bare (110)-oriented InAs substrate, etch step CH3Cl(g) → CH3 (on 1 As) + Cl (on 1 In) (CH3Cl breaking its C-Cl bond), 1.57 nm² cell; r2SCAN+rVV10 (remark: its k-points omit Γ, so the gap may be too wide); calculated pre-reaction bandgap of the thin slab with surface states: 1.68 eV; calculated gap between the highest occupied and lowest unoccupied levels of the thin slab at the TS, including surface states: 1.68 eV; calculated electronic gap of the thin slab model with surface-bound products, counting surface states: 1.65 eV
elementary step CH₃CHOH* + * → CH₃CHO* + H* on Pt(111); rev-vdW-DF2; breaking O-H bond distance at the TS: 1.24 Å; magnitude of the imaginary frequency at the transition state in the rigid-slab approximation: 634 1/cm; net QTAIM charge on the adsorbate in the transition state: 0.48 e; change in forward activation energy on including zero-point energy: -0.20 eV
protonolysis reaction WOCl₃F(g) + HCl(g) → WOCl₄(g) + HF(g); PW6B95-D3(BJ)//ωB97X-D3(BJ) (remark: the same calculation in ωB97M-V missed its lab check on activation energies); ΔH‡ (298 K, singlet path, vs. separated reactants): 42.9 kJ/mol
hafnium zirconate (HfZrO₄) in Pc, N substituting for O adjacent to Al substituting for Zr (NO–AlZr), polar orthorhombic phase, Hf and Zr in alternate (001) planes, charge +3, spin 1/2, on the O site with 1 Hf and 2 Zr at a mean 2.11 Å, about C1 symmetry, nucleus: O with 1 Al at 1.90 Å, 1 Zr at 2.16 Å and 2 Hf at 2.22 to 2.27 Å, 2.59 Å from the atom with the most spin; r2SCAN on HSE06 geometries (remark: in a test radical the isotropic part was over 25% off the all-electron value); isotropic part of the ¹⁷O hyperfine tensor: -1.28 MHz; anisotropic ¹⁷O hyperfine coupling constant b (A∥ = a + 2b): -2.32 MHz
zircon (ZrSiO₄), N substituting for O adjacent to F substituting for O (NO–FO), charge 0, atom: Si with 2 O at 1.61 Å, 1 N at 1.62 Å and 1 F at 1.71 Å, 1.6 Å from the defect; r²SCAN; ground-state q_Bader(Si): 3.14 e; Si Bader charge variation ΔQ with respect to the perfect lattice: -0.05 e
pristine (0001) facet of β-phase Si₃N₄, Cl atom (bonded to Si of the surface; one of 2 alike) of reacted Si2Cl6 (split into Cl4Si2 (on N and Si) and 2 × Cl (on Si)), coverage 0.67 per nm²; r2SCAN ΔSCF on r2SCAN+rVV10 geometries (remark: not checked against measurements; the surface is metastable, as it has a lower form; other products may be lower); Cl 2p3/2 BE shift (reference: Cl attached to Si in Si₂Cl₆ vapor): -1.63 eV; initial-state contribution to the chlorine 2p3/2 chemical shift from chlorine bonded to silicon in Si₂Cl₆ vapour: -0.64 eV; core-hole screening part of the Cl 2p3/2 CLS relative to Cl bonded to Si in an isolated Si₂Cl₆ molecule: -0.99 eV
NiAl3 in Pnma, cementite-type structure, axes c < a < b, in shear on (010) along [001], other stresses relaxed; r²SCAN; small-strain shear modulus: 91 GPa
amorphous In-Ga oxide (In:Ga = 1:1), O atom (neighbours Ga at 1.88 Å (which has 4 O), Ga at 1.91 Å (5 O), In at 2.16 Å (5 O)), defect-free, quenched sample 5, 1 eV broadening, energy scale calibrated to ZnO's measured peak; LAK with a full core hole on r2SCAN geometries (remark: not checked against measurements; a learned potential made the glass); oxygen K-edge photoabsorption cross section at peak 1 of 4: 1.15 Mb; σ_peak (O K-edge, 2nd of 4 peaks): 0.60 Mb; O K-edge absorption cross section at the 3rd of 4 peaks: 0.58 Mb; maximum cross-section of the 4th of 4 peaks in the O K-edge absorption spectrum: 0.55 Mb